Computed values

When Ga2Se3 (P6_122) is calculated with r2SCAN+rVV10, the Pugh ratio (K/G) is 1.65, the longitudinal wave velocity is 3.68 km s⁻¹, the shear-wave speed cs is 2.13 km s⁻¹, the average sound velocity is 2.36 km s⁻¹, the Debye temperature TD is 241 K and the κph,min is 0.52 W/mK.

When La3Co4Zn2 (C2/m) is calculated with r²SCAN (remark: metallic, and in good metals electrons carry most of the heat), the Pugh ratio (K/G) is 4.11, the longitudinal wave velocity is 3.58 km s⁻¹, the shear-wave speed cs is 1.53 km s⁻¹, the average sound velocity is 1.73 km s⁻¹, the Debye temperature TD is 190 K and the κph,min is 0.50 W/mK.

When La6As2PTe3 (C2/m) is calculated with r2SCAN+rVV10 (remark: metallic, and in good metals electrons carry most of the heat), the Pugh ratio (K/G) is 1.79, the longitudinal wave velocity is 4.33 km s⁻¹, the shear-wave speed cs is 2.45 km s⁻¹, the average sound velocity is 2.72 km s⁻¹, the Debye temperature TD is 258 K and the κph,min is 0.52 W/mK.

We ran r²SCAN on L21 GdPd2In (remark: metallic, and in good metals electrons carry most of the heat) and found that its Pugh ratio (K/G) is 4.07, its longitudinal wave velocity is 3.77 km s⁻¹, its shear-wave speed cs is 1.62 km s⁻¹, its average sound velocity is 1.83 km s⁻¹, its Debye temperature TD is 202 K and its κph,min is 0.54 W/mK.

We ran r²SCAN on BiHfGe2O8 (I-4m2) (remark: metallic, and in good metals electrons carry most of the heat) and found that its Pugh ratio (K/G) is 2.42, its longitudinal wave velocity is 6.17 km s⁻¹, its shear-wave speed cs is 3.18 km s⁻¹, its average sound velocity is 3.56 km s⁻¹, its Debye temperature TD is 459 K and its κph,min is 1.3 W/mK.

We ran r2SCAN+rVV10 on Y5PdTe4 (I4/m) (remark: metallic, and in good metals electrons carry most of the heat) and found that its Pugh ratio (K/G) is 1.96, its longitudinal wave velocity is 4.03 km s⁻¹, its shear-wave speed cs is 2.22 km s⁻¹, its average sound velocity is 2.48 km s⁻¹, its Debye temperature TD is 242 K and its κph,min is 0.51 W/mK.

We ran r2SCAN+rVV10 on cubic Cs3Sb (Fm-3m) and found that its Pugh ratio (K/G) is 2.33, its longitudinal wave velocity is 2.14 km s⁻¹, its shear-wave speed cs is 1.12 km s⁻¹, its average sound velocity is 1.25 km s⁻¹, its Debye temperature TD is 103 K and its κph,min is 0.19 W/mK.